DFT results

PBE+D3(BJ) gives a two-dimensional (2D) nanosheet of rhombohedral MoSeTe (space group R3m) (2 monolayers) (remark: doubtful) an IP of 5.46 eV.
DFT-PBE predicts that the (110) surface of GeSiO4 (space group C2221) (15.2 Å film) has an IP of 8.24 eV.
DFT-PBEsol predicts that a two-dimensional (2D) nanosheet of AsI3 has an IP of 6.15 eV.
DFT-PBEsol gives a two-dimensional (2D) nanosheet of SnGeSb4Te6Se2 an IP of 4.86 eV.
PBE0@PBE predicts that the (0001) surface of β-Si3N4 (space group P63/m) (5.8 Å film) has an IP of 7.45 eV.
DFT (r2SCAN) gives the (11-20) wurtzite MgTe surface (space group P6_3mc) (4.6 Å thin film) an IP of 6.26 eV.
DFT-PBEsol predicts that the (001) surface of Sb3N5 (space group Cmcm) (10.4 Å film) has an IP of 5.80 eV.
DFT (r2SCAN) gives the (100) rutile HfO2 surface (space group P4_2/mnm) (12.0 Å thin film) an IP of 8.02 eV.
PBE+D3(BJ) predicts that a two-dimensional (2D) nanosheet of tetragonal Bi2OS2 (space group P4/nmm) (2 monolayers) has an IP of 5.03 eV.
RPBE gives the (11-20) rhombohedral MgCd3SSe3 surface (space group R3m) (6.4 Å thin film) an IP of 5.68 eV.
HSE06@PBE predicts that the (111) surface of antifluorite Li2S (space group Fm-3m) (6.6 Å film) has an IP of 5.38 eV.
DFT-PBE predicts that a sheet of SnPtSe4 (space group C2/m) (1 layer) has an IP of 5.54 eV.